{"formula": "Ru(0001), with a quarter layer of O in hcp hollows (2×2)", "case": "surface Ru atom (bonded to H and 9 Ru; 1.2 Å below the adsorbate-free surface's top heavy atom) beside reacted AlH3(NMe3) (split into C3H11AlN (on O and Ru) and H (on Ru)), coverage 0.99 per nm²", "xc": "r²SCAN ΔSCF on r²SCAN+rVV10 geometries", "remark": "its lab check passed, but had no case like this; other products may be lower", "Ru 3d5/2 binding energy (referenced to the Fermi level, calibrated to one measured line) [eV]": 279.49, "ruthenium 3d5/2 core-electron binding energy shift (ΔCEBE) from the same level in the substrate [eV]": -0.51, "Ru 3d5/2 core-level shift excluding final-state screening, relative to the same line of the substrate [eV]": -0.44, "Ru 3d5/2 core-level shift from the substrate line (final-state part only) [eV]": -0.07}